DFT results

crystal & symmetry & theory & remark & formation energy [eV atom⁻¹] \\
\hline
Cu$_3$Ga$_2$Y$_2$ & C2/m & GAM & - & -0.3 \\
Cd$_3$KLiO$_4$ & Cm & DFT-LDA & doubtful: it includes the strain energy of another functional's geometry & -1.5 \\